DFT results

With HSE06 ΔSCF on r2SCAN+rVV10 geometries, we obtain for a C atom (bonded to 3 H and N; C-N 1.48 Å) of intact adsorbed Hf(NEtMe)4 on α-cristobalite SiO2(101) slab with a surface F density of 4.9 atoms/nm² (adsorbed at an areal density of 0.61/nm²) (remark: its lab check passed, but had no case like this) a C 1s binding energy (referenced to the vacuum level of the adsorbate-free surface, calibrated to one measured line) of 291.67 eV.